## cubic La1 Ru2 (No. 227), on the lattice of LaAl2
DFT-PBEsol results
mean nearest-neighbour distance: 3.014 Å
⟨d⟩ from the Ru site to its 6 NNs: 2.850 Å

## tetragonal Al1 Ir1 Rh1 Ti1 (No. 99), on the lattice of TiRhCoAl
DFT-PBEsol results
mean nearest-neighbour distance: 2.552 Å
⟨d⟩ from the Ir site to its 8 NNs: 2.575 Å